[r²SCAN+U] Ca4Zn3FeSi8O24 in P1: separation of the two highest valence bands in the VBM spin channel = 2.09 eV, absolute energy difference between the majority- and minority-spin VBMs = 1.34 eV
[r2SCAN] zinc hexafluorostannate (ZnSnF6) in Fm-3m, Sn-119 Mossbauer data: Sn IS vs. CaSnO3 or SnO2 = -0.39 mm/s, ΔE_Q(Sn) = 0.00 mm/s